Formula & Case & Method & Remark & Result \\
\hline
amorphous phase of MgAl2O4 & one Ne atom, at one cell's bottleneck, in a ring of 5 Al, 1 Mg and 6 O atoms, centred 1.8 Å from the nearest atom of the undisturbed glass, closest contact Ne to Mg 2.08 Å & rev-vdW-DF2 on r2SCAN+rVV10 geometries & not checked against measurements; a learned potential made the glass & barrier to permeation (highest point of the easiest path through the glass, relative to the free gas) 2.33 eV; barrier to diffusion (highest point of the easiest path through the glass, relative to the lowest site) 2.21 eV \\
a (110) superlattice of perovskite SrZrO3 and BaZrO3 & 1 and 1 cation planes in turn, stress-free, space group P42/nmc, pseudocubic axes a ≤ b, single domain at 0 K and fixed strain & r2SCAN+rVV10 with PBEsol's Born charges and ε∞ & not checked against measurements; functionals disagree on whether it's polar & permittivity between fields of ±1 MV/cm (normal to the layers) 41.7; polarization induced by 1 MV/cm (normal to the layers) 3.60 μC/cm²; energy density stored at 1 MV/cm (normal to the layers) 1.80 J/cm³ \\